Calculated properties

At the HSE06 hybrid DFT level, a pair made of F incorporated on the O sublattice and an O-site vacancy in hexagonal La2O3 (charge -3, spin 1, on the O site with 6 La at a mean 2.73 Å and the O site with 4 La at a mean 2.39 Å, about C1 symmetry, nucleus: La with 5 O at 2.36 to 3.12 Å and 1 F at 2.94 Å, 3.84 Å from the atom with the most spin) (remark: hardly checked against measurements for such a metal; the ground state is unsure; the orbital term is left out, and may be large; the isotropic part lacks core polarization) shows an isotropic HFCC for lanthanum-139 of 55.3 MHz and an anisotropic ¹³⁹La hyperfine coupling constant b (A∥ = a + 2b) of 6.86 MHz. At the PBEsol ΔSCF on r²SCAN+rVV10 geometries level, a Ta atom (in C8H24N4Ta; bonded to 4 N, and to Ge of the surface) of the adsorbed product of the step Ge-H* + Ta(NMe2)5 → Ge-Ta(NMe2)4* + HNMe2 on H–Ge(100)(2×1) with one Ge–H bond per dimer atom (at a coverage of 0.78/nm²) (remark: its lab check passed, but had no case like this; its calibration, in a metal, may not carry over; the product may have lower forms; less sure, as electrons probably drifted into a level that the hole pulls down; less sure for a transition metal in a compound) shows a binding energy E_b of the tantalum 4f7/2 level with respect to the vacuum level of the surface without adsorbates (calibrated to one measured line) of 29.30 eV. At the rev-vdW-DF2 level, an ordered monolayer of the phosphonic acid C11H26NO3P (R-PO(OH)2 → RPO3H* + ½ H2, R = 11-aminoundecyl) on bare RuAl(110) surface (remark: this kind of calculation missed its lab check; r2SCAN+rVV10's magnetism here may be an artefact) shows a surface coverage giving the lowest energy per molecule, out of 3.19 and 3.99 of 3.19 molecules/nm². According to r2SCAN meta-GGA, a Si dangling bond (backed by two N and one O) with B in place of the Si near the interface of Si2N2O on Si(001) (3.4 Å into the amorphous Si2N2O from interface 2) (remark: one site in one model; shallow levels aren't counted) has a Fermi-level-independent charge state within the band gap of Si of 0.00 e. According to HISS, Al on Ge's site in α-quartz GeO2 [P3121] (net spin 2 μB at charge +1 and 1 μB at charge 0, in a metastable form at charge 0) (remark: the carrier changes its orbital on the way; such barriers missed their lab check, and real ones can be far lower) has a hole capture barrier from Marcus theory (initial charge state 0) of 0.01 eV. At the rev-vdW-DF2 level, a bilayer heterojunction with a PtS2 top layer and a polar CuBiP2S6 bottom layer (√3×√3 overlayer rotated by 30° on a 1×1 polar layer strained to match it, the polar layer's out-of-plane polarization pointing away from PtS2, which sits on the face lacking Cu) (remark: not checked against measurements; this method probably binds layers somewhat too strongly) shows an interlayer cohesive energy of 18.36 meV Å⁻². According to PBEsol on HSE06 geometries, P on C's site next to Ti on Si's site in 4H-SiC [P63mc] (4H polytype, charge 0, spin 1/2, on the quasi-cubic site of C and the quasi-cubic site of Si, about Cs symmetry, nucleus: P with 3 Si at 2.15 to 2.16 Å and 1 Ti at 2.36 Å, part of the defect, 2.36 Å from the atom with the most spin) (remark: not fully relaxed) has a Voronoi atomic spin population ρ of 0.029 electrons. At the harmonic transition-state theory on r²SCAN+rVV10//rev-vdW-DF2 level, the reaction Rh(hfac)(CO)2* + O* → Rh(CF3C(O)CC(CF3)O)(CO)2* + OH* on Rh(111) precovered with 7.6 O per nm² (1.57 nm² cell, hfac: hexafluoroacetylacetonate) (remark: the same calculation in rev-vdW-DF2 missed its lab check on clean surfaces' barriers; the layer rearranges into a higher form than its reference, and a lower one may exist; the layer has a lower arrangement that the search missed; the barrier may be too high, as the path starts above the reactants' lowest state; the search may have missed a lower arrangement of the layer; the slab's lower magnetic state isn't used; may be too fast, as any rise to the separated fragments isn't counted) shows a lg(k_f/s⁻¹) at 200 °C, site-normalised, unit coverages of -12.1, a lg(k_f/s⁻¹) at 300 °C, site-normalised, unit coverages of -7.8 and a lg(k_f/s⁻¹) at 400 °C, site-normalised, unit coverages of -4.7.